{"formula": "sulfur substituted for silicon at the Σ11 (113)[1-10] symmetrical tilt grain boundary in fluorite-structured NiSi2", "case": "substitutional at the most compressed Si site, one solute per 0.72 nm²", "xc": "r2SCAN meta-GGA", "remark": "not checked against measurements", "energy change on moving the solute from a substitutional site in bulk NiSi2 to the segregation site [eV]": -0.02}
{"formula": "Cl substituting for Si at the coincidence interface of Si-terminated NiSi2(111) with Ti-terminated TiN(111)", "case": "substituting for Si 0.5 Å from the interface plane, one solute atom per 0.88 nm², matched at 7:12 surface cells, rotated by 10.9°, TiN strained by -2.8% and -2.8%", "xc": "r2SCAN meta-GGA", "remark": "not checked against measurements; an idealized interface, with no sites tried inside the TiN", "energy change on moving the solute from a substitutional site in bulk NiSi2 to the segregation site [eV]": -1.53}